Calculated properties

We ran PBEsol on a Cl substitutional on S (site 1 of 3) in PdTi4S8 (C2/m, #12) (1 of 16 replaced) and found that its substitution energy is -0.31 eV.

We ran rMS-RPBEl on MoTiV2S8 (Pmm2, #25) and found that its density of states within about 0.4 eV of the Fermi level is 0.390 states/eV per atom, its spin polarisation near the Fermi level is 22.42 % and its largest spin moment on one atom is 0.899 μB.

When the neutral Pt vacancy (13-fold site) in PdPt2Ge (Fmmm, #69) (supercell of 32 atoms) is calculated with optB88-vdW, the density of states within about 0.4 eV of the Fermi level is 0.397 states/eV per atom.

We ran r²SCAN+D3(BJ)-ATM on a 2D sheet of Mo2S3Se (Pmc21, #26) (layer number N = 1) and found that its cleavage energy is 0.32 J/m2.

When a (001)-oriented film of Al2NiSc (thickness ≈ 13 Å) is calculated with PBEsol, the work function is 4.04 eV.

We ran HSE06 on the (0001) Ti6ZrGe4 surface (R-3m, #166) (14.0-Å-thick slab) and found that its work function is 4.60 eV.

When WAlLaO6 (P312, #149) is calculated with SCAN+rVV10 (remark: doubtful), the hole mass (harmonic mean over directions) is 1.519 m_e.

We ran r²SCAN+SOC on Sc4Sb3Se (Pmm2, #25) and found that its density of states within about 0.4 eV of the Fermi level is 0.376 states/eV per atom.

We ran r2SCAN on neutral antisite Sb on the Zn sublattice in ZnSrSb2 (P4/nmm, #129) (relative to the pure elements, supercell of 32 atoms) and found that its formation energy is 2.43 eV.

When the (10-10) GaNiPtSc surface (P63mc, #186) (7.2-Å-thick slab) is calculated with HISS+SOC, the work function is 4.00 eV.

When neutral antisite Mn on the Mo sublattice in MnMoNbTa (F-43m, #216) (supercell of 32 atoms) is calculated with WC, the density of states within about 0.4 eV of the Fermi level is 0.686 states/eV per atom.

We ran AM05 on neutral Cu in an interstitial position in PdPtF5 (C2/c, #15) (relative to the pure elements, supercell of 28 atoms) (remark: doubtful: it includes the strain energy of another functional's geometry) and found that its formation energy is 0.30 eV.

When a neutral Al vacancy (site 1 of 6) in Ru4IrNiAl6 (P4mm) (48-atom cell, from the pure elements) is calculated with MACE-MPA-0 (machine-learned potential), the formation energy is 3.91 eV.

We ran HISS on SiSSe (C2/m, #12) and found that its calculated widest gap near the Fermi level is 3.800 eV and its calculated gap between filled and empty levels is 3.800 eV.

We ran optPBE-vdW on an As substitutional on Sb in CuSc4C2Sb (P-6m2, #187) (1 of 4 replaced) (remark: doubtful: it includes the strain energy of another functional's geometry) and found that its substitution energy is -0.11 eV.

When the (100) surface of LaCuS2 (Pnma) (14.3 Å film) is calculated with r2SCAN, the surface energy is 0.55 J/m2.

We ran PBEsol+DMFT on Co substituting for Ga in rock-salt GaN (Fm-3m) (25% Co) and found that its largest lasting moment of a d shell in the paramagnet is 1.617 μB and its largest instantaneous moment of a d shell is 2.028 μB.

When BiAlSe (P21/m, #11) is calculated with r²SCAN+D3(BJ), the volume is 29.9 Å³/atom.

When neutral C in an interstitial position in Cu2NiSr (R3m, #160) (supercell of 32 atoms) is calculated with r2SCAN, the largest shift of a host atom is 0.661 Å.

When V substituting for Ti (site 6 of 6) in Ti2CN (P3m1) (1 in 24) is calculated with r2SCAN, the density of states within about 0.4 eV of the Fermi level is 0.285 states/eV per atom, the spin polarisation near the Fermi level is 1.56 % and the largest spin moment on one atom is 1.590 μB.

We ran PBEsol on TiCo8 (I4/mmm) and found that its formation energy is -0.09 eV/atom.

When CsRb3OBr2 (Immm) is calculated with PBE0-1/3 (remark: doubtful: it includes the strain energy of another functional's geometry), the energy of mixing from Rb4OBr2 and Cs4OBr2 in the I4/mmm structure is 19.76 meV/atom.

When a Ge substitutional on Ga (14-fold site) in Ga4PtRu3 (R-3m, #166) (1 of 16 replaced) is calculated with r²SCAN+SOC (remark: doubtful: it includes the strain energy of another functional's geometry), the substitution energy is 0.32 eV.

We ran TM on neutral H in an interstitial position in VMo3S6Se2 (P-6m2, #187) (supercell of 36 atoms) (remark: doubtful: the moment doesn't fit the electron count, so bands are partly filled on this k-mesh) and found that its net spin moment of the cell is 1.429 μB and its largest spin moment on one atom is 0.451 μB.

When AlB7Sb8 (Imm2, #44) is calculated with r2SCAN, the hole mass (harmonic mean over directions) is 0.231 m_e and the energy of mixing from AlSb and BSb in the P42/mnm structure is 106.8 meV/atom.

We ran MACE-MPA-0 (machine-learned potential) on the (11-20) Al2CuNi surface (R3m, #160) (4.1-Å-thick slab) and found that its surface energy is 1.29 J/m2.

When the (110) Cu4As surface (I4/m, #87) (12.3-Å-thick slab) is calculated with BEEF-vdW (remark: doubtful: it includes the strain energy of another functional's geometry), the surface energy is 1.28 J/m2.

We ran HSE06 on the (100) surface of RhAl8 (I4/mmm) (4.2 Å film) (remark: doubtful: it includes the strain energy of another functional's geometry) and found that its surface energy is 1.15 J/m2.

When the (110) AlGa4Co5 surface (P4/mmm, #123) (8.0-Å-thick slab) is calculated with HSE06, the density of states within about 0.2 eV of the Fermi level is 0.382 states/eV per atom.

We ran LDA on In4SrBaO8 (Pm, #6) and found that its electron effective mass is 0.30 m_e.

When SnNaF2Cl (P21/m, #11) is calculated with LDA, the calculated band gap is 3.44 eV.

When the neutral Co vacancy (12-fold site) in Co9B2Si4 (I-42m, #121) (supercell of 30 atoms) is calculated with PBEsol, the density of states within about 0.4 eV of the Fermi level is 0.829 states/eV per atom, the spin polarisation near the Fermi level is -10.09 %, the net spin moment of the cell is 4.126 μB and the largest spin moment on one atom is 0.443 μB.